r2SCAN on r2SCAN+rVV10 geometries gives a surface Hf atom (bonded to 6 O, and to O of the adsorbate; 1.1 Å below the adsorbate-free surface's top heavy atom) beside the adsorbed product of the step O-H* + MoO2Cl2 → O-MoO2Cl* + HCl on hydroxylated monoclinic HfO2(001), with 7.6 bridging OH per nm² (coverage 0.95 per nm²) (remark: the product may have lower forms) a ground-state q_Bader(Hf) of 2.65 e and a Hf Bader charge (core-hole state, incl. hole charge) of 2.80 e.